Calculated properties

Formula & Case & Functional & Remark & Result \\
\hline
vacuum-separated HfO2 (010) slab containing 6 cation planes and constructed from the nonpolar orthorhombic structure (space group Pbcn) & planes indexed using lattice constants 4.9, 5.7, 5.2 Å, after adsorption of 2 H2O on each face of the 25 Å² cell & one-shot HSE06 on r2SCAN+rVV10 orbitals and geometries & not checked against measurements; it may have no barrier to the lower form; sensitive to the arrangement of H; only metastable; the k-mesh can miss a band edge & electron affinity (E_vac − bulk EC), higher-E_vac face 0.90 eV; bulk-referenced electron affinity (lower-vacuum-level side) 0.87 eV \\
polar o-phase (Pca21) Hf0.5Zr0.5O2 (101) film with 4 layers of metal ions and vacuum on both sides & c-axis polarization, plane-by-plane Hf/Zr alternation, 1×2 surface supercell, 1 extra O²⁻ on the positive surface and as many missing from the negative surface per 74 Å² & HSE06 on r2SCAN+rVV10 geometries & not checked against measurements; it may have no barrier to the lower form; only metastable; the k-mesh can miss a band edge & χ (bulk CBM, P⁺ surface) 2.01 eV; electron affinity E_vac − EC (bulk EC, surface with negative bound polarization charge) 1.99 eV \\